PET-OMat-S (machine-learned potential) gives the (001) facet of ZrB12 (space group No. 225) (7.4 Å film) a surface formation energy of 3.46 J m-2.
r²SCAN+rVV10 predicts that Co2ZnGe (space group P4/mmm) has a cell volume per atom of 11.4 Å³ per atom.
MACE-MPA-0 (machine-learned potential) gives KNa3O2 (space group No. 74) a formation energy of -1.20 eV atom⁻¹.
PBEsol predicts that the (100) facet of HgGeSe (space group No. 11) (15.7 Å film) has a surface formation energy of 0.30 J m-2.